DFT results

Crystal & Symmetry & System & Method & Result \\
\hline
ScNi$_{4}$Au & F$\bar{4}$3m & ε_[111] = +1.2%, uniaxial & PET-MAD-S 1.6 (machine-learned potential) & elastic strain energy 1.214 meV/atom; σ (uniaxial, tension positive) 2.504 GPa \\
CuPt-ordered GaAlAs$_{2}$ & R3m & biaxial ε$_{∥}$ = -0.75%, (0001) plane & r²SCAN & elastic strain energy 1.458 meV/atom; average in-plane normal stress (+ tensile, − compressive) -1.327 GPa \\
δ′-Ti$_{2}$N & - & (001) biaxial strain, ε$_{∥}$ = +2%, ε$_{⊥}$ = 0 & PET-OMat-S (machine-learned potential) & elastic strain energy 14.78 meV/atom; average in-plane normal stress (+ tensile, − compressive) 8.581 GPa \\
NaLuO$_{2}$ & P6$_{3}$/mmc & under uniaxial strain of +2% in the [1$\bar{1}$00] direction, other dimensions fixed & PBEsol & elastic strain energy 3.852 meV/atom; σ (uniaxial, tension positive) 4.616 GPa \\
Ba$_{3}$OS$_{2}$ & P$\bar{3}$m1 & ε_[1$\bar{1}$00] = +0.8%, uniaxial & mBEEF & elastic strain energy 0.143 meV/atom; σ (uniaxial, tension positive) 0.275 GPa \\
B$_{2}$PAs & Pmc2$_{1}$ & (001) biaxial strain, ε$_{∥}$ = +2.4%, ε$_{⊥}$ = 0 & r²SCAN & elastic strain energy 18.83 meV/atom; average in-plane normal stress (+ tensile, − compressive) 9.425 GPa \\
Mo$_{2}$W$_{2}$Se$_{7}$S & Cm & ε_[001] = -1.5%, uniaxial & rVV10 & elastic strain energy 2.460 meV/atom; σ (uniaxial, tension positive) -2.522 GPa \\
Ga$_{2}$AlN$_{3}$ & I$\bar{4}$m2 & ε_[110] = -1.6%, uniaxial & r²SCAN & elastic strain energy 1.660 meV/atom; σ (uniaxial, tension positive) -2.806 GPa \\
Ni$_{2}$Cu$_{2}$Al & I4/mmm & (001) biaxial strain, ε$_{∥}$ = +2%, ε$_{⊥}$ = 0 & EAM (force field) & elastic strain energy 6.738 meV/atom; average in-plane normal stress (+ tensile, − compressive) 4.142 GPa \\
CsSrH$_{2}$F & P4/mmm & biaxial ε$_{∥}$ = +3%, (001) plane & r²SCAN & elastic strain energy 5.935 meV/atom; average in-plane normal stress (+ tensile, − compressive) 1.324 GPa \\
GaAlAsSb & R3m & under +3% shear between [11$\bar{2}$0] and [0001] & PET-OMat-S (machine-learned potential) & elastic strain energy 2.184 meV/atom; shearing stress 0.857 GPa \\
zinc-blende GaSb & F-43m & +2.4% biaxial strain in the (111) plane & PET-OMat-S (machine-learned potential) & elastic strain energy 10.47 meV/atom; average in-plane normal stress (+ tensile, − compressive) 2.173 GPa \\
Mg$_{2}$Hg$_{5}$S$_{7}$ & R3m & under +3% shear between [0001] and [1$\bar{1}$00] & PET-OMAD-S (machine-learned potential) & elastic strain energy 0.894 meV/atom; shearing stress 0.394 GPa \\
Zn$_{2}$Mg$_{2}$SeTe$_{3}$ & R3m & under uniaxial strain of +2% in the [11$\bar{2}$0] direction, other dimensions fixed & r²SCAN & elastic strain energy 2.744 meV/atom; σ (uniaxial, tension positive) 1.473 GPa \\
LaAuSn & P6$_{3}$mc & (0001) biaxial strain, ε$_{∥}$ = +2%, ε$_{⊥}$ = 0 & PBEsol & elastic strain energy 12.91 meV/atom; average in-plane normal stress (+ tensile, − compressive) 3.864 GPa \\
zinc-blende BeSe & F-43m & +4.5% shear strain between [001] and [110] & r²SCAN & elastic strain energy 7.645 meV/atom; shearing stress 3.153 GPa \\